Calculated properties

Within MACE-MPA-0 (machine-learned potential), Ru7Pt (space group P-6m2) is found to have a second-order elastic constant C44 of 149.0 GPa, a Poisson's ratio ν_H in the Hill approximation of 0.266, an isotropic aggregate V_P of 6.569 km s⁻¹, a transverse wave speed c_T in a polycrystalline solid of 3.712 km s⁻¹ and a Debye temperature from elastic constants of 509.1 K.
NiAs-type NbS (space group P6₃/mmc, No. 194) was studied in PET-OMat-S (machine-learned potential), where its second-order elastic constant C44 equals 150.8 GPa, its Poisson's ratio ν_H in the Hill approximation equals 0.256, its isotropic aggregate V_P equals 6.804 km s⁻¹, its transverse wave speed c_T in a polycrystalline solid equals 3.897 km s⁻¹ and its Debye temperature from elastic constants equals 514.8 K.
TiVMn4 (space group P-3m1) was studied in SevenNet-0 (machine-learned potential), where its second-order elastic constant C44 equals 23.47 GPa, its Poisson's ratio ν_H in the Hill approximation equals 0.430, its isotropic aggregate V_P equals 6.136 km s⁻¹, its transverse wave speed c_T in a polycrystalline solid equals 2.145 km s⁻¹ and its Debye temperature from elastic constants equals 315.9 K.
hexagonal Nb₃ZrSi₂Sn₂ (space group P6̄m2, No. 187) was studied in PET-OMat-S (machine-learned potential), where its second-order elastic constant C44 equals 119.6 GPa, its Poisson's ratio ν_H in the Hill approximation equals 0.308, its isotropic aggregate V_P equals 5.281 km s⁻¹, its transverse wave speed c_T in a polycrystalline solid equals 2.779 km s⁻¹ and its Debye temperature from elastic constants equals 340.4 K.
trigonal ordered RbGeP₀.₅As₀.₅ (space group P3m1, No. 156) was studied in PET-MAD-S 1.6 (machine-learned potential), where its second-order elastic constant C44 equals 26.88 GPa, its Poisson's ratio ν_H in the Hill approximation equals 0.217, its isotropic aggregate V_P equals 4.051 km s⁻¹, its transverse wave speed c_T in a polycrystalline solid equals 2.436 km s⁻¹ and its Debye temperature from elastic constants equals 264.6 K.
C14 Mo₂Co₃Si was studied in GGA-PBEsol, where its second-order elastic constant C44 equals 135.9 GPa, its Poisson's ratio ν_H in the Hill approximation equals 0.268, its isotropic aggregate V_P equals 7.324 km s⁻¹, its transverse wave speed c_T in a polycrystalline solid equals 4.121 km s⁻¹ and its Debye temperature from elastic constants equals 601.2 K.
tetragonal TiCoNi₂Ge₂ (space group P4mm, No. 99) was studied in PET-OMat-S (machine-learned potential), where its second-order elastic constant C44 equals 24.81 GPa, its Poisson's ratio ν_H in the Hill approximation equals 0.373, its isotropic aggregate V_P equals 5.037 km s⁻¹, its transverse wave speed c_T in a polycrystalline solid equals 2.269 km s⁻¹ and its Debye temperature from elastic constants equals 320.8 K.
trigonal Mg₃Cd₃S₄Se₂ (space group P3m1, No. 156) was studied in PET-OMAD-S (machine-learned potential), where its second-order elastic constant C44 equals 13.20 GPa, its Poisson's ratio ν_H in the Hill approximation equals 0.372, its isotropic aggregate V_P equals 4.361 km s⁻¹, its transverse wave speed c_T in a polycrystalline solid equals 1.968 km s⁻¹ and its Debye temperature from elastic constants equals 226.6 K.
Within MACE-MPA-0+D3(BJ) (machine-learned potential), Li2TiBr6 (space group P-31m) (on the lattice of Li2HfBr6) is found to have a second-order elastic constant C44 of 3.39 GPa and a Poisson's ratio ν_H in the Hill approximation of 0.239.
hexagonal La₃Ag₃Si₂Ge (space group P6̄2m, No. 189) was studied in r²SCAN, where its second-order elastic constant C44 equals 50.95 GPa, its Poisson's ratio ν_H in the Hill approximation equals 0.283, its isotropic aggregate V_P equals 4.224 km s⁻¹, its transverse wave speed c_T in a polycrystalline solid equals 2.323 km s⁻¹ and its Debye temperature from elastic constants equals 270.3 K.
tetragonal BeAg₂GeO₄ (space group I4̄, No. 82) was studied in SevenNet-0 (machine-learned potential), where its second-order elastic constant C44 equals 27.20 GPa, its Poisson's ratio ν_H in the Hill approximation equals 0.386, its isotropic aggregate V_P equals 4.892 km s⁻¹, its transverse wave speed c_T in a polycrystalline solid equals 2.111 km s⁻¹ and its Debye temperature from elastic constants equals 308.4 K.
trigonal Ba₂CaSb₂ (space group P3̄m1, No. 164) was studied in PET-OMat-S (machine-learned potential), where its second-order elastic constant C44 equals 14.48 GPa, its Poisson's ratio ν_H in the Hill approximation equals 0.364, its isotropic aggregate V_P equals 2.839 km s⁻¹, its transverse wave speed c_T in a polycrystalline solid equals 1.314 km s⁻¹ and its Debye temperature from elastic constants equals 126.9 K.
Within SevenNet-l3i5 (machine-learned potential), hexagonal CeZnCd (space group P6₃/mmc, No. 194) is found to have a second-order elastic constant C44 of 28.27 GPa, a Poisson's ratio ν_H in the Hill approximation of 0.279, an isotropic aggregate V_P of 3.518 km s⁻¹, a transverse wave speed c_T in a polycrystalline solid of 1.948 km s⁻¹ and a Debye temperature from elastic constants of 227.7 K.
Within BLYP, rock-salt AlP (space group Fm-3m) is found to have a second-order elastic constant C44 of 39.49 GPa, a Poisson's ratio ν_H in the Hill approximation of 0.276, an isotropic aggregate V_P of 7.002 km s⁻¹, a transverse wave speed c_T in a polycrystalline solid of 3.896 km s⁻¹ and a Debye temperature from elastic constants of 496.7 K. Experimentally, AlP (F-43m) has a Debye temperature of 687 K (300 K).
rhombohedral V₂Mn₃CoPb₂ (space group R3m, No. 160) was studied in MACE-MPA-0 (machine-learned potential), where its second-order elastic constant C44 equals 29.01 GPa, its Poisson's ratio ν_H in the Hill approximation equals 0.343, its isotropic aggregate V_P equals 3.727 km s⁻¹, its transverse wave speed c_T in a polycrystalline solid equals 1.820 km s⁻¹ and its Debye temperature from elastic constants equals 246.2 K.
Within r²SCAN, hexagonal Ni₇Ag₂ (space group P6̄2m, No. 189) is found to have a second-order elastic constant C44 of 20.62 GPa and a largest local spin magnetic moment μ_spin of 0.848 μ_B.
tetragonal SrCrO₂ (space group P4/mmm, No. 123) (at the lattice parameters of SrCuO₂) was studied in PET-OMat-S (machine-learned potential), where its second-order elastic constant C44 equals 69.89 GPa, its Poisson's ratio ν_H in the Hill approximation equals 0.201, its isotropic aggregate V_P equals 6.955 km s⁻¹, its transverse wave speed c_T in a polycrystalline solid equals 4.254 km s⁻¹ and its Debye temperature from elastic constants equals 586.3 K.
tetragonal WPd₂NiGe₂ (space group P4̄m2, No. 115) was studied in PET-OMat-S (machine-learned potential), where its second-order elastic constant C44 equals 0.58 GPa and its Poisson's ratio ν_H in the Hill approximation equals 0.465.
Within PET-OMat-S (machine-learned potential), rhombohedral Co₄RhVS₈ (space group R3m, No. 160) is found to have a second-order elastic constant C44 of 38.67 GPa, a Poisson's ratio ν_H in the Hill approximation of 0.323, an isotropic aggregate V_P of 5.561 km s⁻¹, a transverse wave speed c_T in a polycrystalline solid of 2.845 km s⁻¹ and a Debye temperature from elastic constants of 380.9 K.
rhombohedral ScInSe₂ (space group R3̄m, No. 166) was studied in SevenNet-0 (machine-learned potential), where its second-order elastic constant C44 equals 16.70 GPa, its Poisson's ratio ν_H in the Hill approximation equals 0.298, its isotropic aggregate V_P equals 3.511 km s⁻¹, its transverse wave speed c_T in a polycrystalline solid equals 1.882 km s⁻¹ and its Debye temperature from elastic constants equals 210.8 K.
tetragonal Ti₂Al₂WRu₃ (space group P4mm, No. 99) was studied in SevenNet-0 (machine-learned potential), where its second-order elastic constant C44 equals 62.79 GPa, its Poisson's ratio ν_H in the Hill approximation equals 0.367, its isotropic aggregate V_P equals 5.554 km s⁻¹, its transverse wave speed c_T in a polycrystalline solid equals 2.543 km s⁻¹ and its Debye temperature from elastic constants equals 348.5 K.
NiAg6Al (space group P4/mmm) was studied in EAM (force field), where its second-order elastic constant C44 equals 51.39 GPa and its Poisson's ratio ν_H in the Hill approximation equals 0.351.
Ag2HgGeS4 (space group I-42m) was studied in PET-OMAD-S+D3(BJ) (machine-learned potential), where its second-order elastic constant C44 equals 18.39 GPa, its Poisson's ratio ν_H in the Hill approximation equals 0.403, its isotropic aggregate V_P equals 3.849 km s⁻¹, its transverse wave speed c_T in a polycrystalline solid equals 1.549 km s⁻¹ and its Debye temperature from elastic constants equals 187.2 K.
Within MACE-MPA-0 (machine-learned potential), hexagonal ZrNi₆Ge₆ (space group P6/mmm, No. 191) is found to have a second-order elastic constant C44 of 57.58 GPa, a Poisson's ratio ν_H in the Hill approximation of 0.298, an isotropic aggregate V_P of 5.442 km s⁻¹, a transverse wave speed c_T in a polycrystalline solid of 2.919 km s⁻¹ and a Debye temperature from elastic constants of 405.1 K.
tetragonal Ba₃V₂O₆ (space group I4/mmm, No. 139) was studied in MACE-MPA-0 (machine-learned potential), where its second-order elastic constant C44 equals 35.17 GPa and its Poisson's ratio ν_H in the Hill approximation equals 0.315.
Within MACE-MPA-0 (machine-learned potential), MoRu5Si4 (space group P4/mmm) is found to have a second-order elastic constant C44 of 109.2 GPa, a Poisson's ratio ν_H in the Hill approximation of 0.314, an isotropic aggregate V_P of 7.274 km s⁻¹, a transverse wave speed c_T in a polycrystalline solid of 3.785 km s⁻¹ and a Debye temperature from elastic constants of 535.6 K.
Within HSE12, cubic VCu (space group Pm3̄m, No. 221) (at the lattice parameters of VRu) is found to have a second-order elastic constant C44 of 82.69 GPa and a Poisson's ratio ν_H in the Hill approximation of 0.374.
tetragonal MnPt₄Ni₃ (space group I4/mmm, No. 139) was studied in PET-OMat-S (machine-learned potential), where its second-order elastic constant C44 equals 106.7 GPa, its Poisson's ratio ν_H in the Hill approximation equals 0.271, its isotropic aggregate V_P equals 4.069 km s⁻¹, its transverse wave speed c_T in a polycrystalline solid equals 2.280 km s⁻¹ and its Debye temperature from elastic constants equals 316.7 K.
NaScAg2Cl6 (space group R3) (at 6 GPa) was studied in MACE-MPA-0 (machine-learned potential), where its second-order elastic constant C44 equals 13.74 GPa, its Poisson's ratio ν_H in the Hill approximation equals 0.419, its isotropic aggregate V_P equals 4.249 km s⁻¹, its transverse wave speed c_T in a polycrystalline solid equals 1.589 km s⁻¹ and its Debye temperature from elastic constants equals 193.1 K.
Within Stillinger-Weber (force field), rhombohedral Cd₄Hg₃Se₃Te₄ (space group R3m, No. 160) is found to have a second-order elastic constant C44 of 18.25 GPa, a Poisson's ratio ν_H in the Hill approximation of 0.309, an isotropic aggregate V_P of 3.277 km s⁻¹, a transverse wave speed c_T in a polycrystalline solid of 1.721 km s⁻¹ and a Debye temperature from elastic constants of 182.2 K.
hexagonal FeCoSi (space group P6₃/mmc, No. 194) was studied in PET-OMat-S (machine-learned potential), where its second-order elastic constant C44 equals 31.47 GPa, its Poisson's ratio ν_H in the Hill approximation equals 0.357, its isotropic aggregate V_P equals 5.948 km s⁻¹, its transverse wave speed c_T in a polycrystalline solid equals 2.806 km s⁻¹ and its Debye temperature from elastic constants equals 421.6 K.
cubic Sc₃Al (space group Pm3̄m, No. 221) was studied in GGA-PBEsol, where its second-order elastic constant C44 equals 55.28 GPa, its Poisson's ratio ν_H in the Hill approximation equals 0.228, its isotropic aggregate V_P equals 6.318 km s⁻¹, its transverse wave speed c_T in a polycrystalline solid equals 3.752 km s⁻¹ and its Debye temperature from elastic constants equals 449.1 K.